DFT results

When Sc3Ir2Ag in P4/mmm is calculated with LDA, the volume is 16.7 Å³/atom.
When Bi2Cs3Br9 in No. 164 (-1.5% biaxial strain in the (0001) plane) is calculated with r²SCAN, the energy relative to the unstrained cell is 1.318 meV/atom and the mean in-plane stress, positive in tension is -0.370 GPa.